Calculated properties

LDA gives an As substitutional on O (As_O) (4-fold site) in bridgmanite (magnesium metasilicate) (Pnma, orthorhombic) (site fraction 1/24) (remark: doubtful: it includes the strain energy of another functional's geometry) an energy of substitution of 11.61 eV. PBEsol predicts that a Ba substitutional on La (Ba_La) in monoclinic lanthanum orthoantimonate (C2/c, monoclinic) (site fraction 1/8) has an energy of substitution of 4.32 eV. r²SCAN gives the (100) surface of Al2PAs (Pca21) (6.8 Å film) a conduction band minimum below the vacuum level of 3.83 eV. HSE06 predicts that monoclinic AgAu₄Sn (C2/m, monoclinic) has a DOS within ~0.2 eV of EF of 0.212 states/eV per atom. mTASK predicts that orthorhombic Hg₂MgSSe₂ (Cmc2₁, orthorhombic) has a calculated band gap of 1.64 eV. PBEsol gives the (010) surface of SrPd2Al (Pmmn) (3.4 Å film) a workfunction of 4.23 eV. HSE06 gives trigonal GeNi₂Zn₂ (P-3m1, trigonal) (remark: doubtful: it includes the strain energy of another functional's geometry) a heat of formation of -0.24 eV atom⁻¹. HSE06 predicts that a neutral missing Hf atom (v_Hf) (site 2 of 3) in trigonal Hf₂Se₃ (P-31c, trigonal) (Hf-rich limit, 40-atom supercell) (remark: doubtful: it includes the strain energy of another functional's geometry) has a formation energy of 0.31 eV.